Calculated properties

ωB97X-D3(BJ) gives gaseous VCl3(NHtBu)⁻ (triplet, anion of: (tert-butylamido)trichlorovanadium) a minimum center–ligand bond length r(V–Cl) of 2.278 angstrom, a longest V–Cl distance from the central atom to a ligand of 2.289 angstrom, a V–N interatomic distance of 1.857 angstrom, a narrowest Cl–V–Cl angle of 108 deg, a maximum Cl–V–Cl valence angle of 113 deg and a smallest angle between V–Cl and V–N bonds at the same V atom of 99 deg.